DFT results

According to HSE06 hybrid DFT, Al<sub>3</sub>Au<sub>4</sub> (space group #139) (+5.4% shear deformation between [110] and [001]) has a calculated band-gap energy of 0.00 eV.
At the r2SCAN meta-GGA level, Ta2NbV3Mn6 (space group Cmmm) (+2% biaxial strain in the (010) plane) shows an electronic DOS in a window of about ±0.4 eV centered on the Fermi energy of 0.373 states/eV per atom, a strain energy E<sub>s</sub> of 12.87 meV atom⁻¹ and a mean biaxial stress (tension positive) of 7.528 GPa.
At the r2SCAN meta-GGA level, Al<sub>3</sub>Ru<sub>2</sub> (space group #164) (constrained to the Al<sub>3</sub>Ni<sub>2</sub> lattice) (remark: without LO-TO splitting) shows an ω<sub>max</sub>(Γ) of 459 cm-1.
In the lab, unstrained Ti (P63/mmc) shows a band gap of 0 eV (a metal, no gap). At the optB88-vdW level, α-Ti (space group P63/mmc) (+4.5% shear strain between [11-20] and [1-100]) shows a calculated band-gap energy of 0.00 eV.
According to HSE06 hybrid DFT, BaRuN (space group P42/mmc) has a calculated band-gap energy of 0.00 eV.
According to RS-DDH, AlB<sub>2</sub>N<sub>3</sub> (space group #8) (external pressure of 7.5 GPa) has a calculated direct gap E<sub>g</sub>,dir of 4.951 eV.
At the MACE-MPA-0 (machine-learned potential) level, CdMgSe<sub>2</sub> (space group #160) shows a frequency of the lowest Γ-point optical mode (negative values denote imaginary frequencies) of 28.50 cm-1.
At the r2SCAN meta-GGA level, Cu<sub>2</sub>MgSc (space group #225) (remark: without LO-TO splitting) shows an ω<sub>max</sub>(Γ) of 279 cm-1.
According to r2SCAN meta-GGA, V2FeNi9 (space group Immm) has a ΔE<sub>f</sub> of -0.16 eV atom⁻¹.
According to DFT-LDA, Cd<sub>3</sub>Zr (space group #123) has an electronic DOS in a window of about ±0.2 eV centered on the Fermi energy of 0.439 states/eV per atom and a mean Fermi speed of 6.609 10⁵ m/s.
According to r2SCAN+SOC, GaNb<sub>2</sub> (space group #139) has a calculated band-gap energy of 0.00 eV.
According to AK13, BaMgO2 (space group P4/nmm) has an average electron effective mass of 0.63 mₑ.
According to SG4, BiCsHIn (space group #156) has a frequency of the lowest Γ-point optical mode (negative values denote imaginary frequencies) of 53.07 cm-1.
At the HSE06 hybrid DFT level, Ag<sub>2</sub>InPt (space group #119) shows an electronic DOS in a window of about ±0.2 eV centered on the Fermi energy of 0.289 states/eV per atom and a mean Fermi speed of 12.33 10⁵ m/s.
In experiments on BaHgS2 (Pmc21), the density is 5.92 g/cm³ (measured density). At the HSE06 hybrid DFT level, BaHgS<sub>2</sub> (space group #166) shows a lattice parameter along the a axis of 4.901 Å, a c lattice constant of 22.59 Å, a theoretical density of 4.262 g/cm³ and an average nearest-neighbor distance ⟨d<sub>NN</sub>⟩ of 2.527 Å.
According to DFT (PBEsol), GdI<sub>6</sub>In<sub>2</sub>Rb (space group #146) has a C<sub>33</sub> of 11.06 GPa, a C<sub>44</sub> of 4.29 GPa, a maximum atom-resolved spin moment of 6.924 μ_B, a VRH Poisson's ratio of 0.410, a longitudinal sound speed in the polycrystalline material of 1.771 km s⁻¹ and a polycrystalline transverse sound velocity of 0.693 km s⁻¹.